Computed values

## Si₂GeO₆ in C222, +3% (100) biaxial strain
DFT (PBEsol) results
remark: doubtful
shortest Ge–neighbor distance in the first coordination shell: 1.760 angstrom
distance from Ge to its farthest first-shell neighbor: 1.760 angstrom

## Hg₄GeS₆ in Cc
DFT (PBE) results
shortest Ge–neighbor distance in the first coordination shell: 2.213 angstrom
distance from Ge to its farthest first-shell neighbor: 2.251 angstrom

## ordered NiGe₀.₁₂₅Si₀.₈₇₅ in Cm
r2SCAN meta-GGA results
shortest Ge–neighbor distance in the first coordination shell: 2.318 angstrom
distance from Ge to its farthest first-shell neighbor: 2.698 angstrom

## ordered Ge₀.₇₅Si₀.₂₅O₂ in C2/m
DFT (PBEsol) results
shortest Ge–neighbor distance in the first coordination shell: 1.856 angstrom
distance from Ge to its farthest first-shell neighbor: 1.923 angstrom

## GeSi₂N₄ in P2₁/m
DFT (PBEsol) results
shortest Ge–neighbor distance in the first coordination shell: 1.816 angstrom
distance from Ge to its farthest first-shell neighbor: 1.851 angstrom

## thortveitite-type In2Ge2O7 in C2/m
DFT (PBE) results
shortest Ge–neighbor distance in the first coordination shell: 1.759 angstrom
distance from Ge to its farthest first-shell neighbor: 1.794 angstrom

## Sn5Ge11 in Pm
r2SCAN meta-GGA results
shortest Ge–neighbor distance in the first coordination shell: 2.437 angstrom
distance from Ge to its farthest first-shell neighbor: 2.667 angstrom

## GeSi₅ in C2/m
DFT-LDA results
shortest Ge–neighbor distance in the first coordination shell: 2.368 angstrom
distance from Ge to its farthest first-shell neighbor: 2.393 angstrom

## Ge₂SiN₄ in P2₁/m
DFT (PBE) results
shortest Ge–neighbor distance in the first coordination shell: 1.848 angstrom
distance from Ge to its farthest first-shell neighbor: 1.878 angstrom

## ordered Sn₀.₇₅Ge₀.₂₅O in Cm
rev-vdW-DF2 results
remark: doubtful: the cell's symmetry or starting geometry may have kept it from a lower structure
shortest Ge–neighbor distance in the first coordination shell: 1.948 angstrom
distance from Ge to its farthest first-shell neighbor: 1.961 angstrom

## ordered PtGe₀.₂₅Si₀.₇₅ in Cm
DFT (PBEsol) results
shortest Ge–neighbor distance in the first coordination shell: 2.462 angstrom
distance from Ge to its farthest first-shell neighbor: 2.910 angstrom

## ordered Sn₀.₅Ge₀.₅Se₂ in P2₁/c
DFT (PBEsol) results
shortest Ge–neighbor distance in the first coordination shell: 2.766 angstrom
distance from Ge to its farthest first-shell neighbor: 2.795 angstrom